Computed values

ωB97M-V//ωB97X-D3(BJ) gives gaseous Mg(OAc)2 (name: bis(acetato)magnesium) (remark: not checked against measurements) a vertical ionization energy of 11.03 eV and an IP_ad (cation rearranges during geometry optimization) of 9.94 eV.
r2SCAN-D4//ωB97X-D3(BJ) gives gaseous Co(CO)2(NO) (name: dicarbonyl(nitrosyl)cobalt) (remark: not a one-electron transition, so may not be a spectrum's first strong band) a vertical ionization energy of 8.28 eV.
PBE0-D3(BJ)//ωB97X-D3(BJ) predicts that gaseous RuMe(CO) (name: carbonyl(methyl)ruthenium) (remark: not checked against measurements) has a vertical ionization energy of 7.60 eV, an adiabatic ionization potential of 7.48 eV and a vertical electron affinity (VEA) of 0.80 eV.
CCSD(T)//ωB97X-D3(BJ) gives gaseous ScMe2(OH) (name: hydroxodimethylscandium) (remark: not checked against measurements) a vertical ionization energy of 8.88 eV, an adiabatic ionization potential of 8.21 eV, a vertical electron affinity (VEA) of 0.27 eV, an adiabatic electron affinity EA_ad of 0.54 eV and an E(neutral) − E(anion) at the anion's equilibrium geometry of 0.80 eV.
B2GP-PLYP-D3(BJ)//ωB97X-D3(BJ) gives gaseous Ni(EtCp)F (name: (ethylcyclopentadienyl)fluoronickel) (remark: not checked against measurements) a vertical ionization energy of 8.64 eV and an adiabatic ionization potential of 8.36 eV.
PBE0-D3(BJ)//ωB97X-D3(BJ) predicts that gaseous SeOF3 (name: trifluorooxoselenium) (remark: not checked against measurements) has a vertical ionization energy of 12.24 eV, an adiabatic ionization potential of 10.36 eV, a vertical electron affinity (VEA) of 3.90 eV and an E(neutral) − E(anion) at the anion's equilibrium geometry of 5.52 eV.
B2GP-PLYP-D3(BJ)//ωB97X-D3(BJ) gives gaseous ScCl3(CO) (name: carbonyltrichloroscandium) (remark: not checked against measurements) a vertical ionization energy of 11.19 eV, an adiabatic ionization potential of 10.60 eV, a vertical electron affinity (VEA) of 0.99 eV, an adiabatic electron affinity EA_ad of 1.85 eV and an E(neutral) − E(anion) at the anion's equilibrium geometry of 2.48 eV.
ωB97M-V//ωB97X-D3(BJ) gives gaseous Hf(NHMe)(OMe)3 (name: trimethoxo(methylamido)hafnium) (remark: not checked against measurements) a vertical ionization energy of 8.22 eV and an adiabatic ionization potential of 7.64 eV.
CCSD(T)//ωB97X-D3(BJ) predicts that gaseous BFBr2 (name: dibromofluoroborane) has a vertical ionization energy of 11.09 eV and an adiabatic ionization potential of 10.79 eV.
B2GP-PLYP-D3(BJ)//ωB97X-D3(BJ) gives gaseous TaHCl4 (name: tetrachlorohydridotantalum) (remark: not checked against measurements) a vertical ionization energy of 10.67 eV, an adiabatic ionization potential of 9.46 eV, a vertical electron affinity (VEA) of 1.69 eV, an adiabatic electron affinity EA_ad of 2.07 eV and an E(neutral) − E(anion) at the anion's equilibrium geometry of 2.51 eV.
PBE0-D3(BJ)//ωB97X-D3(BJ) predicts that gaseous Ni(CO)2(PF3) (name: dicarbonyl(trifluorophosphine)nickel) (remark: not checked against measurements; the double hybrid and the other functionals disagree) has a vertical ionization energy of 8.47 eV and an adiabatic ionization potential of 7.81 eV.
ωB97M-V//ωB97X-D3(BJ) predicts that gaseous RuCpMe (name: (cyclopentadienyl)(methyl)ruthenium) (remark: not checked against measurements) has a vertical ionization energy of 7.18 eV, an adiabatic ionization potential of 6.90 eV and a vertical electron affinity (VEA) of 0.05 eV.